compound; case; theory; remark; result
bare CoSi2(111) slab with a Si-Co-Si top trilayer; "reaction HfCl4 → HfCl3* + Cl* at a full inhibitor layer of aniline (bound by aniline → C6H6N* + H*; 3.6 per nm²), cell footprint 1.10 nm²"; r²SCAN+rVV10; "not checked against measurements; the top may be a constrained point on the way into the layer"; "transition-state energy referenced to the reactants at infinite separation 0.49 eV; ΔE_TS, inhibited minus uninhibited surface, each at its best site 1.58 eV"
wz-CoO(0001) with 5.7 bridging OH nm⁻², as a model of the native oxide on cobalt; "reaction [C6H6N]* + MoO2Cl2 → Cl* + [C6H6N]MoO2Cl at a full inhibitor layer of aniline (bound by aniline + OH* → C6H6N* + H2O; 3.6 per nm²), less one molecule per cell,, cell footprint 1.40 nm²"; rev-vdW-DF2//r²SCAN+rVV10; "not checked against measurements; this method nearly closes the oxide's gap"; reaction energy to the adsorbed products, relative to the separated reactants -1.65 eV
bare TiN(100); "reaction ZnEt2 → ZnEt* + Et* (ZnEt2 = diethylzinc) at a full inhibitor layer of butanethiol (bound by BuSH → C4H9S* + ½ H2; 5.6 per nm²), less one molecule per cell,, 1.78 nm² cell, gas at 10 Pa"; transition-state theory on r²SCAN+rVV10; "not checked against measurements; from a constrained structure, not a true saddle; other bonds change too; the inhibitors move aside, over an unknown barrier; the reference layer relaxed to a lower form; the top may be a constrained point on the way into the layer; with estimated vibrations"; "log10 of the prefactor of the reaction from the adsorbed state in s⁻¹ at 250 °C 13.3; log10 of the forward rate constant from the adsorbed state (s⁻¹) at 250 °C 4.6"
hydroxylated m-ZrO2(-111) surface (4.5 bridging OH/nm²); reaction Ru(C6H6)(chd) → Ru(C6H6)* + chd (Ru(C6H6)(chd) = (benzene)(1,3-cyclohexadiene)ruthenium), 10 Pa gas pressure, 1.33 nm² cell; transition-state theory on optB88-vdW//r²SCAN+rVV10; not checked against measurements; "Arrhenius-form activation energy for release of the gaseous product from the surface at 250 °C 0.59 eV; log10[k_des(product) (s⁻¹)] at 250 °C 10.9"
clean Cu(111); "reaction [C5H4N]* + Ru(PhEt)(Et-chd) → [C5H4N]Ru(PhEt)* + Et-chd (Ru(PhEt)(Et-chd) = (1-ethyl-1,4-cyclohexadiene)(ethylbenzene)ruthenium) at a full inhibitor layer of pyridine (bound by pyridine → C5H4N* + ½ H2; 4.7 per nm²), less one molecule per cell,, 10 Pa gas pressure, 1.48 nm² cell"; transition-state theory on r²SCAN+rVV10; "not checked against measurements; from a constrained structure, not a true saddle; with estimated vibrations"; "lg(r_net / s⁻¹) per site, competing pathways excluded, T = 150 °C -21.9; lg(r_net / s⁻¹) per site, competing pathways excluded, T = 250 °C -17.6; lg(r_net / s⁻¹) per site, competing pathways excluded, T = 350 °C -14.7"
a-SiO2 slab with 4.1 surface OH per nm²; "reaction Mo(MeCp)(CO)2(NO) → Mo(MeCp)(CO)(NO)* + CO (Mo(MeCp)(CO)2(NO) = dicarbonyl(methylcyclopentadienyl)(nitrosyl)molybdenum) at a full inhibitor layer of acetic acid (bound by AcOH + OH* → C2H3O2* + H2O; 3.4 per nm²), cell footprint 1.45 nm²"; ωB97M-V//r²SCAN+rVV10; "not checked against measurements; an unconfirmed saddle; one patch of a glass that a learned potential made; the slab has a lower form"; "transition-state energy referenced to the reactants at infinite separation 0.93 eV; transition-state energy relative to the adsorbed state 1.73 eV; ΔE_TS, inhibited minus uninhibited surface, each at its best site 0.43 eV"
a-HfO2 slab with 6.7 surface OH per nm²; "reaction O-H* + ZrCp(NMe2)3 → O-Zr(C5H5)(NMe2)2* + HNMe2 (ZrCp(NMe2)3 = (cyclopentadienyl)tris(dimethylamido)zirconium) at a full inhibitor layer of butanethiol (bound by BuSH + OH* → C4H9S* + H2O; 3.3 per nm²), 10 Pa gas pressure, 1.19 nm² cell"; transition-state theory on r²SCAN+rVV10; "not checked against measurements; a surface atom is drawn up, over an unknown barrier; from a constrained structure, not a true saddle; one patch of a glass that a learned potential made; with estimated vibrations"; "lg(r_net / s⁻¹) per site, competing pathways excluded, T = 150 °C -16.3; lg(r_net / s⁻¹) per site, competing pathways excluded, T = 250 °C -14.2; lg(r_net / s⁻¹) per site, competing pathways excluded, T = 350 °C -12.8"
a-Al2O3 slab with 7.2 surface OH per nm²; "MoO2Cl2 adsorbed on a full inhibitor layer of trimethoxy(phenyl)silane (bound by SiPh(OMe)3 + H* → SiC8H11O2* + CH4O; 1.8 per nm²), less one molecule per cell,, 10 Pa gas pressure, 1.11 nm² cell"; transition-state theory on r²SCAN+rVV10; "not checked against measurements; one patch of a glass that a learned potential made; the slab has a lower form; with estimated vibrations"; log10 θ_mol,eq (fractional, non-reactive) at 400 °C -3.2
Ru(0001) surface covered by a quarter monolayer of oxygen on hcp sites in a (2×2) pattern; "reaction [C4H9S]* + MoO2Cl2 → Cl* + [C4H9S]MoO2Cl at a full inhibitor layer of butanethiol (bound by BuSH → C4H9S* + ½ H2; 5.7 per nm²), cell footprint 1.76 nm²"; optB88-vdW//r²SCAN+rVV10; "not checked against measurements; from a constrained structure, not a true saddle; the top may be a constrained point on the way into the layer"; transition-state energy referenced to the reactants at infinite separation 1.89 eV
Si(100)-(2×1), with one H on each dimer atom, carrying the product of Si-H* + MoO2Cl2 → Si-MoO2Cl* + HCl (with one of its O inserted into a bond of the surface); H2 adsorbed, cell footprint 1.18 nm²; HSE06-D3(BJ)//r²SCAN+rVV10; "not checked against measurements; a structure isn't fully relaxed; the precursor's own reaction is doubtful"; molecular ΔE_ads (negative for binding) -0.28 eV
β-Si3N4(0001) with 6.0 OH and 6.0 NH per nm², carrying the product of O-H* + Mo(NtBu)2(NMe2)2 → O-Mo(NtBu)2(NMe2)* + HNMe2; reaction Mo(NtBu)2(NMe2)* + H2 → MoH(NtBu)2* + HNMe2, 10 Pa gas pressure, 1.50 nm² cell; transition-state theory on rev-vdW-DF2//r²SCAN+rVV10; "not checked against measurements; the adsorbed and transition states count from slightly different forms of the surface; the precursor's own reaction is doubtful; the reference surface relaxed to a lower form; the slab has a lower form"; "k_B T² d ln k/dT for the reaction from the adsorbed state at 250 °C 1.50 eV; log10 of the forward rate constant from the adsorbed state (s⁻¹) at 250 °C -4.0"
clean W(110); "reaction SiH3(NiPr2) → SiH2(NiPr2)* + H* (SiH3(NiPr2) = (diisopropylamino)silane) at a full inhibitor layer of butanethiol (bound by BuSH → C4H9S* + ½ H2; 6.1 per nm²), 10 Pa gas pressure, 1.48 nm² cell"; transition-state theory on r²SCAN+rVV10; "not checked against measurements; from a constrained structure, not a true saddle; with estimated vibrations"; "k_B T² d ln k/dT for the reaction from the adsorbed state at 250 °C 5.68 eV; log10 of the prefactor of the reaction from the adsorbed state in s⁻¹ at 250 °C 12.0; log10 of the forward rate constant from the adsorbed state (s⁻¹) at 250 °C -42.7; log10 of the reaction probability per surface collision at 250 °C -57.9"